DFT results

Ti₆CuN₄ (Cmcm) | DFT (r2SCAN) | width of hyperbolic range 0.00 eV | mean interband ε2 from 800 to 2500 nm 40
Sn₂Ru₂LaCa (P4mm) | DFT (r2SCAN) | absorption of a small sphere in water (400 to 700 nm) 17 μm²/μm³ | absorption of a small sphere in water (700 to 1350 nm) 4.5 μm²/μm³